Computed values

PBEsol run on Mn2Ga3 (P4/m, No. 83) finished: magnetic moment per atom = 0.95 μ_B/atom
PBEsol run on Cu8Li5Zn (C2/m, No. 12) finished: ΔH_f = -0.03 eV per atom
HISS run on BaAg2SiSe2Te2 (C2), (100) surface, 11.0 Å film (remark: doubtful: the cells may differ in a second way, such as a distortion that only some of them made, so their differences needn't come from the stated change) finished: computed lowest direct bandgap = 2.289 eV
PBEsol run on Cs2MnCl6 (110) surface (Fm-3m, No. 225), t_film = 10.7 Å finished: highest spin moment of any atom = 2.784 Bohr magnetons
r2SCAN+D3(BJ) run on ZrPt4S5Se5 (Cm, No. 8), freestanding sheet, 2-layer stack (remark: doubtful) finished: electron affinity = 5.00 eV
PBEsol run on HfPtPd2 (Cmcm, No. 63) finished: density of states N(E) averaged over approximately E_F ± 0.4 eV = 0.263 states/eV per atom
PBEsol run on Nb6AlGa (Pm-3, No. 200), neutral Nb-on-Ga antisite defect (Nb(Ga)), 32-atom cell, chemical potentials of the pure elements finished: formation energy = 0.39 eV
r2SCAN run on GaAl3P3As (Cm), B substituting for Ga, 1 in 4 finished: cell parameter a = 12.82 Å, unit-cell parameter b = 3.860 Å, lattice parameter c = 6.703 Å, average bond length at the dopant site (4 nearest neighbors) = 2.083 Å, volumetric strain based on volume per atom = -3.012 %
HSE06 run on Fe2Ir (110) surface (C2/m, No. 12), t_film = 5.3 Å finished: density of states N(E) averaged over approximately E_F ± 0.2 eV = 0.321 states/eV per atom, spin polarization around the Fermi energy = -6.87 %, highest spin moment of any atom = 3.448 Bohr magnetons
DD-r2SCANH run on Li3BiO4 (Fmmm, No. 69) finished: 50th-percentile optical transition energy = 8.348 eV
r2SCAN run on SnSi11 (C222, No. 21), neutral Sn vacancy (V(Sn)), Si-rich case, periodic cell with 48 atoms finished: formation energy = 4.14 eV
r2SCAN run on NiAgCu2Al6 (010) surface (Cm, No. 8), t_film = 6.2 Å (remark: doubtful) finished: density of states N(E) averaged over approximately E_F ± 0.2 eV = 0.328 states/eV per atom
r2SCAN run on Sc6ZnBi2 (10-10) surface (P-62m, No. 189), t_film = 20.2 Å finished: density of states N(E) averaged over approximately E_F ± 0.2 eV = 1.309 states/eV per atom
SevenNet-l3i5 (machine-learned potential) run on Mn4Rh3AuSb4 (P-43m, No. 215) finished: transverse acoustic velocity v_T in polycrystalline form = 1.615 km s⁻¹, elastic Debye temperature θ_D = 201.5 K
SevenNet-l3i5 (machine-learned potential) run on Zr3TiO8 (Fmm2, No. 42), Hf substituting for Zr (Hf(Zr)) (4-fold site), site fraction 1/6 finished: substitution energy E_sub = -0.61 eV
PBE0 run on Mg3Cd3STe5 (P3m1) finished: computed widest gap in the density of states around E_F = 2.101 eV, computed energy of the lowest unoccupied state relative to the highest occupied state = 2.101 eV